First-principles data

Compound; Space group; Method; Result
LiFeN (lithium iron nitride); No. 186; GW (G₀W₀@PBE); computed lowest direct bandgap 0.719 eV
InBNP; No. 8; PET-MAD-S 1.6 (machine-learned potential); E_f 0.0 eV/atom